DFT results

r²SCAN-D4/SMD//B3LYP-D4 predicts that the conversion of HF and Si(NH$_{2}$)$_{3}$(NHSiH$_{3}$) to NH$_{3}$ and SiF(NH$_{2}$)$_{2}$(NHSiH$_{3}$) in an aqueous medium (1 mol dm⁻³ in pure water, undissociated forms, no explicit solvent) (remark: checked against only a few measurements; the continuum hydrates HF too weakly) has a Gibbs energy of reaction at 25 °C of -98.1 kJ/mol.

r²SCAN+rVV10 gives an isolated Ru adatom on Ru(0001) with in-surface Pt at a concentration of 1/4 ML (remark: the added element's arrangement is assumed) a distance to the nearest Ru atom (at its lowest site) of 2.34 Å, a height above the clean surface's outermost atom (at its lowest site) of 1.52 Å, a Bader charge (at its lowest site) of 0.01 e and a magnitude of its Hirshfeld spin moment (at its lowest site) of 0.00 μB.

RPBE//rev-vdW-DF2 gives the dissociation of adsorbed CO$_{2}$ into adsorbed CO and O on O-precovered Rh(111) (9.9 O atoms per nm²) (surface cell area 1.01 nm²) (remark: the layer rearranges into a higher form than its reference, and a lower one may exist; the search may have missed a lower arrangement of the layer) a reverse activation barrier from the separately adsorbed products of 0.92 eV, an energy of the transition state relative to the gas-phase reactant of 3.00 eV and an energy of the transition state less that on the clean surface, both relative to the gas of 1.92 eV.

DFT (PBEsol) predicts that wz-Al$_{0.67}$Sc$_{0.33}$N with a cation-site La concentration of 4.17% (fully relaxed, single Al$_{30}$Sc$_{16}$La$_{2}$N$_{48}$ SQS, single domain) (remark: not checked against measurements) has a piezoelectric constant e33 of 2.64 C/m², a piezoelectric constant e31 of -0.71 C/m², a piezoelectric constant e15 of -0.34 C/m² and a piezoelectric constant e31,f of a clamped film of -2.51 C/m².

r²SCAN with spin–orbit coupling + Boltzmann transport with a constant relaxation time predicts that tetragonal KAu$_{4}$In$_{2}$ in I4/mcm (relaxed using the r2SCAN functional) (remark: the same calculation in r2SCAN missed its lab check on Hall coefficients for a constant mean free path; so anisotropic that a polycrystal's value can lie far from the mean) has an ordinary weak-field Hall coefficient at 295 K (negative if electron-like) (field along a) of -0.871 ×10⁻¹⁰ m³/C, an ordinary weak-field Hall coefficient at 295 K (negative if electron-like) (field along c) of 10.3 ×10⁻¹⁰ m³/C and an ordinary weak-field Hall coefficient at 295 K (negative if electron-like) (averaged over directions) of 2.85 ×10⁻¹⁰ m³/C.

r²SCAN + dilute-defect thermodynamics gives Al on the Cu site in tetragonal copper dialuminide in I4/mcm (remark: not checked against measurements) an effective formation energy at low temperature (stoichiometric crystal) of 0.67 eV.

r²SCAN+rVV10 predicts that an unsupported 5-cation-layer HfO$_{2}$ (-111) slab cleaved from the monoclinic P21/c phase (+1.5% in-plane biaxial strain, unpassivated) (remark: not checked against measurements) has a mean cation Bader charge in cation layer 1 (counted from the surface, mean of both faces) of 2.63 e, a mean cation Bader charge in cation layer 2 (counted from the surface, mean of both faces) of 2.66 e and a mean cation Bader charge in cation layer 3 (counted from the surface, mean of both faces) of 2.66 e.

r²SCAN with semicore states predicts that a Ga atom (bonded to 4 O at 1.81 to 1.91 Å) in InGaZnO$_{4}$ in a low-density amorphous state at 4.75 g/cm³ (quenched, defect-free, sample ID 3) (remark: such values missed their lab check; a learned potential made the glass) has a quadrupole coupling C_Q of ⁷¹Ga of 25.5 MHz.

DFT (PBEsol) gives diffusion of the Si vacancy along the coincidence interface of C54 TiSi2(001) with Ru(0001) (matched at 1:3 surface cells, rotated by 29.9°, Ru strained by 2% and 1.4%, with a the shortest axis and c the longest) (remark: the same calculation in r2SCAN missed its lab check; an idealized interface) a migration barrier (along [110]) of 0.54 eV, a migration barrier (in the plane, perpendicular to [110]) of 0.54 eV, a migration barrier in the easiest direction minus the bulk's of 0.05 eV and a migration barrier in the easiest direction minus the bulk's, plus the segregation energy of -0.53 eV.

PBEsol on HSE06 geometries gives O in an interstitial position in 4H-silicon carbide (4H polytype, charge -1, spin 1/2, about Cs symmetry, nucleus: Si with 1 O at 1.63 Å and 3 C at 1.86 to 1.88 Å, with the most spin) (remark: this charge is never the stable one; probably depends on the cell's size; the isotropic part lacks core polarization) an isotropic ²⁹Si hyperfine coupling a of -103 MHz and an axial ²⁹Si hyperfine coupling b (A∥ = a + 2b) of -14.5 MHz.

one-shot HSE06 on r²SCAN+rVV10 orbitals and geometries predicts that a free-standing (01-11) film of 6 cation layers cut from hexagonal (P-3m1) La2O3 (indexed on a 3.9 × 3.9 × 6.1 Å cell, 2×1 cell, with 5 HF taken up on each face per 55 Å² cell) (remark: this method missed its lab check; sensitive to the arrangement of H; the k-mesh can miss a band edge) has an ionisation energy (from the bulk band edge, mean of both faces) of 6.72 eV.

r²SCAN+rVV10 predicts that tetrakis(dimethylamido)hafnium adsorbed on a full inhibitor layer of bis(dimethylamino)dimethylsilane (bound by SiMe2(NMe2)2 → SiC6H17N2* + ½ H2; 0.7 per nm²) on Co(0001) (clean surface) (1.47 nm² supercell) (remark: not checked against measurements; the inhibitors move aside, over an unknown barrier) has a molecular adsorption energy (negative if bound) of -1.89 eV.